[HSE12] TiIr2Cu (#123): density of states within about 0.2 eV of the Fermi level = 0.567 states/eV per atom, mean Fermi velocity = 4.172 10⁵ m/s
[DFT (PBEsol)] zinc-blende BeO, (001) plane strained biaxially by +3%, remaining dimensions unchanged: static permittivity = 7.7; vs expt.: unstrained BeO (P63mc): static permittivity = 6.4 (ceramic, 298 K)
[EAM (force field)] Ti2PtPd (#123): lowest optical phonon at the zone centre (negative if imaginary) = 102.4 cm⁻¹
[TASK] Pt4Si3Ge (#6), -2% uniaxial strain parallel to [001]: density of states within about 0.2 eV of the Fermi level = 0.211 states/eV per atom
[AM05] CsNa2Bi (Fm-3m) (remark: without LO-TO splitting): top optical phonon = 121 cm-1
[WC] Mn3Ni (#221) (remark: doubtful): density of states within about 0.2 eV of the Fermi level = 1.335 states/eV per atom, mean Fermi velocity = 2.718 10⁵ m/s
[PET-OMat-S (machine-learned potential)] spinel CdIn2O4 (#227), -0.5% uniaxial strain parallel to [001]: lowest optical phonon at the zone centre (negative if imaginary) = 80.29 cm⁻¹
[r2SCANh] Na2InYIBr5 (#1): calculated smallest direct gap = 4.063 eV